DFT results

BiFO<sub>3</sub>S in P2<sub>1</sub>/m by r²SCAN shifted to the HSE06 gap + SOC → static index of refraction (electronic only) 1.86, high-frequency dielectric constant ε<sub>∞</sub> 3.46, RI at 589 nm 1.92, long-wavelength Δn 0.142, double refraction for 589 nm light 0.155, Abbe number 20
Zr3NiIr2ZnIn2 in Amm2 by r2SCAN → stiffness coefficient c<sub>44</sub> 65.6 GPa, stiffness coefficient c<sub>55</sub> 91.4 GPa, stiffness coefficient c<sub>66</sub> 82.2 GPa
O<sub>8</sub>P<sub>2</sub>SrVZn in P-1 by r²SCAN+U → effective mass of holes at an angle of 2° to [110] 38 m0
FeIrPtTa in Pmmm by r2SCAN → R at λ = 450 nm 63 %, R at λ = 550 nm 60 %, R at λ = 633 nm 58 %, R at λ = 650 nm 57 %
GaMo<sub>5</sub>Nb<sub>6</sub> in Immm by r2SCAN → lightness (L*) 82, CIELAB a* 1, CIELAB b* (+ yellow, − blue) 4, C* (CIELAB color) 4
Ni<sub>2</sub>PdTi<sub>2</sub> in P4/mbm by r2SCAN → interband part of Im ε(ω) at a photon energy of 3 eV 24, interband part of Im ε(ω) at a photon energy of 5 eV 8.8
ordered Cs<sub>0.5</sub>Na<sub>0.5</sub>MgSb in P4mm by r²SCAN + SOC → r2SCAN gap with SOC 1.12 eV
MnP<sub>2</sub>W in P6<sub>3</sub>/mmc by r2SCAN → atomic volume 14 A^3/atom
Au<sub>3</sub>Mg<sub>2</sub>Pd<sub>2</sub> in C2/m by r2SCAN → lightness (L*) 81, CIELAB a* 0.00, CIELAB b* (+ yellow, − blue) 6, C* (CIELAB color) 6
orthorhombic perovskite strontium zirconate in Pnma by r2SCAN → mean Bader charge on strontium atoms 1.62 e, mean Bader charge on zirconium atoms 2.65 e, mean Bader charge on oxygen atoms -1.42 e
La<sub>3</sub>N<sub>6</sub>TaZr<sub>2</sub> in C2/m by r2SCAN → ρλ along the worst axis 15.9 ×10⁻¹⁶ Ω m²
Au<sub>3</sub>Cu<sub>2</sub>La<sub>2</sub> in Cmcm by r2SCAN → density of states at the Fermi level 0.59 per eV per atom
NaO2 in Pnnm by r2SCAN → V<sub>zz</sub>(Na) -0.61 ×10²¹ V/m², quadrupole asymmetry parameter for sodium 0.42, unsigned quadrupole coupling constant (QCC) of Na 1.54 MHz, highest-frequency Na NQR line 0.793 MHz, V<sub>zz</sub>(O) -25.8 ×10²¹ V/m², quadrupole asymmetry parameter for oxygen 0.81
Mg2MnRh9 in P4/mmm by r2SCAN → plasma frequency 4.98 eV, v<sub>F</sub>,rms 3.65 ×10⁵ m/s, ρλ 8.33 ×10⁻¹⁶ Ω m², ħω_p,min 4.43 eV, largest principal value of ω<sub>p</sub> 5.23 eV, resistivity–mean free path product along the best axis 7.56 ×10⁻¹⁶ Ω m²
La2Pd4Al3Sn in P-4m2 by r2SCAN → hyperbolic bandwidth 0.00 eV, average interband contribution to Im(ε) in the 800–2500 nm range 42
GeO<sub>6</sub>Ti<sub>2</sub> in P4<sub>2</sub>/mnm by r2SCAN → conduction-band effective mass 1.30 m0
HfPd<sub>2</sub>Sn in P4/mmm by r2SCAN → atomic volume 18 A^3/atom
Al<sub>3</sub>Ca<sub>4</sub>Zn in Pmm2 by r2SCAN → hyperbolic bandwidth 0.00 eV, average interband contribution to Im(ε) in the 800–2500 nm range 28
BaLaN<sub>4</sub>Tc in P2<sub>1</sub>/m by r²SCAN shifted to the HSE06 gap → E<sub>onset</sub> (direct absorption, α = 1/μm) 2.99 eV, theoretical optical absorption onset relative to E<sub>g</sub> 0.15 eV, E<sub>onset</sub> (direct absorption, α = 10/μm) 3.41 eV, direct-transition absorption coefficient α(589 nm) 0.00 per μm, ideal PCE at 0.5 μm absorber thickness (direct transitions only) 4.7 %
NbRh<sub>3</sub>Ti<sub>2</sub> in P4/mmm by r2SCAN → bulk elastic modulus 215 GPa
AuGe<sub>4</sub>Rh<sub>2</sub> in R-3m by r2SCAN → interband part of Im ε(ω) at a photon energy of 0.5 eV 66, interband part of Im ε(ω) at a photon energy of 0.75 eV 43, interband part of Im ε(ω) at a photon energy of 1 eV 29, interband part of Im ε(ω) at a photon energy of 1.25 eV 28, interband part of Im ε(ω) at a photon energy of 1.5 eV 21, interband part of Im ε(ω) at a photon energy of 2 eV 15
Mg7Au in Fm-3m by r2SCAN → theoretical electronic band gap E<sub>g</sub> with SOC included 0.00 eV
BrCu<sub>3</sub>Se<sub>2</sub> in Cc by r2SCAN → density of states at the Fermi level 0.66 per eV per atom
Cs3HoEr2S6 in C2/m by r²SCAN+rVV10 → d<sub>NN</sub>(Er–S) 2.74 Å, d<sub>NN</sub>(Ho–S) 2.75 Å, d<sub>NN</sub>(Cs–S) 3.44 Å
Au<sub>4</sub>MgPd<sub>7</sub> in P-1 by r2SCAN → 4d orbital population per Pd atom (occupied states) 9.4, normalized first moment of the occupied Pd 4d projected density of states about E<sub>F</sub> -2.17 eV, 5d orbital population per Au atom (occupied states) 9.7, normalized first moment of the occupied Au 5d projected density of states about E<sub>F</sub> -4.08 eV
La2PdRhO6 in C2/m by r2SCAN → hole effective mass at 25° from the c* axis 1.5 m0, hole eff. mass (b direction) 6.7 m0, effective mass of holes at an angle of 4° to [10−1] 9.2 m0
AlO<sub>6</sub>TaTi in P-31c by r2SCAN → m<sub>n</sub>* parallel to the (001) plane 1.2 m0, electron m* (∥ c) 1.3 m0
Ca<sub>2</sub>GeRh<sub>3</sub> in R-3m by r2SCAN → Ca 3d projected DOS at the Fermi level (states/eV per Ca atom) 0.14, Rh 4d projected DOS at the Fermi level (states/eV per Rh atom) 0.59, Ge 4s projected DOS at the Fermi level (states/eV per Ge atom) 0.036, Ge 4p projected DOS at the Fermi level (states/eV per Ge atom) 0.41
Ca<sub>4</sub>Na<sub>3</sub>O<sub>15</sub>P<sub>3</sub>Te in P6<sub>3</sub> by r2SCAN → theoretical density 3.34 g cm⁻³
B<sub>2</sub>BaPt<sub>6</sub> in P6/mmm by r2SCAN → N(E<sub>F</sub>) including spin-orbit coupling 0.28 per eV per atom
ordered BaIn<sub>1.5</sub>Ga<sub>0.5</sub> in Cm by r2SCAN → interband part of Im ε(ω) at a photon energy of 3 eV 15, interband part of Im ε(ω) at a photon energy of 5 eV 3.9
CoSc<sub>3</sub>Sn<sub>3</sub> in C2/m by r2SCAN → mean Bader charge on scandium atoms 1.47 e, mean Bader charge on cobalt atoms -0.87 e, mean Bader charge on tin atoms -1.18 e